First-principles data

Q: What does LAK ΔSCF on r²SCAN geometries give for a metal with a share of the trapped electrons at an O vacancy holding one H (charge -1; with two electrons trapped on metals) in amorphous InGaZnO4 (cooled at 3 K/ps) (remark: not checked against measurements; a learned potential made the glass; most sites may ionize in a larger cell; most sites are probably less stable than at charge +1)?
A: The 1-sigma scatter of the Zn 2p core-electron binding energy shift (ΔCEBE) across 6 sites where the atom concerned is zinc is 0.23 eV.